the Σ59 (7-13)[11-2] symmetric tilt grain boundary in CsCl-type IrAl was studied in RPBE (remark: not checked against measurements), where its EGB equals 1.366 J/m2.
the asymmetric 33.6° grain boundary (-2 -13 5)/(-3 -3 2) (Σ33) in bcc Ta was studied in RPBE (remark: not checked against measurements; a lower structure may exist), where its EGB equals 1.25 J/m2.
Within r2SCAN, the Σ11 (441)/(-2-25)[1-10] asymmetric tilt grain boundary in rock-salt TiN (remark: not checked against measurements) is found to have an EGB of 2.513 J/m2 and an interfacial excess volume per unit area of 0.57 Å.
Within RPBE, the (43-71) twin in WC-type TaN (remark: not checked against measurements; a lower structure may exist) is found to have an EGB of 2.455 J/m2.